r2SCAN on HSE06 geometries gives La on Zr's site next to Nb on Zr's site in monoclinic ZrO2 (P21/c) (charge +1, spin 1/2, about C1 symmetry, nucleus: Zr with 7 O at 2.03 to 2.32 Å, 2.23 Å from the atom with the most spin) (remark: a lower, rearranged state exists) a quadrupolar coupling constant of ⁹¹Zr of 25.6 MHz and a Voronoi spin population of the atom of 0.004 electrons.
non-spin-polarized r2SCAN+rVV10//rev-vdW-DF2 in VASP predicts that the dissociation of adsorbed CHCC to adsorbed CH and C2 on ScSi(010) (remark: the same calculation in rev-vdW-DF2 missed its lab check; these minima needn't be the lowest) has a forward activation energy from the local minimum immediately preceding the transition state of 1.050 eV and a reverse barrier from the local minimum just after the transition state of 1.047 eV.
HSE06 on r2SCAN geometries predicts that GaAlAs2 (P-4m2) with Si on 3.12% of the As sites (6.8×10²⁰ cm⁻³) (ordered alloy, periodic array of neutral dopants, at the undoped r2SCAN lattice, no spin-orbit coupling) (remark: not checked against measurements) has a VBM shift upon doping, with host-core alignment of 0.147 eV, a Bloch spectral weight of the VB edge of 94 %, a silicon character of the valence band edge of 5.1 %, a host-core-aligned shift of the conduction band minimum (CBM) with doping of 0.053 eV, a retained spectral weight at the conduction band minimum (CBM) of 96 % and a Si contribution to the conduction band minimum of 0.4 %.
rev-vdW-DF2 gives an ordered monolayer of the phosphonic acid C6H2F5O3P (R-PO(OH)2 → RPO3H* + ½ H2, R = pentafluorophenyl) on bare Ru(0001) (3.97 molecules per nm², 2 per cell) an avg. no. of bonds to substrate of 3 per molecule and an average adsorbate–substrate bond length d(O–Ru) of 2.24 Å.
LAK on r2SCAN geometries predicts that an O atom (bonded to 1 In and 2 Ga; 3.91 Å from the defect) at interstitial H (charge +1; as a hydroxyl; nearest metals Ga at 2.5 Å, Ga at 2.6 Å, In at 2.7 Å, Ga at 3.2 Å and Ga at 3.4 Å) in a-InGaO (In:Ga = 1:5) (remark: such values missed their lab check; a learned potential made the glass; includes a lasting rearrangement of the glass) has a C_Q(¹⁷O) of 4.17 MHz.
HSE predicts that a pair made of substitutional aluminum on the silicon site and substitutional arsenic on the silicon site (Al_Si–As_Si) in low quartz (silica) (N↑ − N↓ equivalent to 0 μB at q = 0 and 1 μB at q = -1) (remark: one charge is never the lowest (negative U); such values missed their lab check) has an emission FWHM at 0 K for hole capture in charge state -1 of 0.73 eV.
PBEsol on HSE06 geometries gives Zn on Ge's site in rutile GeO2 (P42/mnm) (charge -1, spin 1/2, about D2h symmetry) (remark: not a gapped ground state in this method) a total net spin on germanium atoms of -0.01 electrons, a total net spin on oxygen atoms of 0.86 electrons and a total net spin on zinc atoms of 0.16 electrons.
PBEsol ΔSCF on r2SCAN+rVV10 geometries predicts that a C atom (bonded to 3 H and N; one of 2 alike) of intact adsorbed HNMe2 on hydroxylated monoclinic HfO2(001) surface (7.6 bridging OH/nm²) (surface coverage 0.95 nm⁻²) (remark: not checked against measurements) has a C 1s core-level shift (CLS) vs. C bonded to 3 H and N in gas-phase HNMe2 of -0.88 eV.
HSE06 on r2SCAN geometries predicts that an O atom (bonded to 3 In and 1 Ga; 3.49 Å from the defect) at an O vacancy holding one H (charge -1; as H on metal; the missing O was bonded to 2 In and 2 Ga; nearest metals In at 1.6 Å, In at 2.0 Å, Ga at 2.2 Å, Ga at 3.0 Å and Ga at 3.3 Å) in a-InGaO (In:Ga = 2:1) (remark: such values missed their lab check; a learned potential made the glass; it may ionize in a larger cell; metals trap two of the electrons, and in HSE06 such forms are almost never as stable as charge +1; includes a lasting rearrangement of the glass) has a C_Q(¹⁷O) of -2.53 MHz.
HISS predicts that V_O+H+F near the interface of amorphous Al2O3 on amorphous InGaZnO4 (5.1 Å deep in a-Al2O3, measured from interface 1) (remark: one site in one model; shallow levels aren't counted) has a stable charge state q for any E_F in the a-InGaZnO4 gap of 2 e.
HSE06 on r2SCAN geometries predicts that an O atom (bonded to 4 Ga; to 3 Ga without the defect; 2.85 Å from the defect) at interstitial H (charge -1; as a hydroxyl; nearest metals Ga at 2.4 Å, Ga at 2.5 Å, Ga at 2.7 Å, Ga at 2.7 Å and Ga at 2.8 Å) in amorphous Ga2O3 (remark: such values missed their lab check; a learned potential made the glass; metals trap two of the electrons) has a C_Q(¹⁷O) of 4.00 MHz.
r²SCAN gives an O atom (bonded to 4 In; 3.24 Å from the defect) at an O vacancy (charge +2; the missing O was bonded to 3 In; nearest metals In at 2.7 Å, In at 2.7 Å, Ga at 2.8 Å, In at 2.9 Å and In at 3.2 Å) in a-InGaO (In:Ga = 1:1) (remark: not checked against measurements; a learned potential made the glass; without the cell's charged background, about 0.2 eV higher per unit of positive charge; with the core hole its sign may differ) an initial-state chemical shift of the O 1s binding energy from its mean in the defect-free film of 0.57 eV and an initial-state O 1s core-level shift (CLS) from the same atom's binding energy in the pristine structure of 0.14 eV.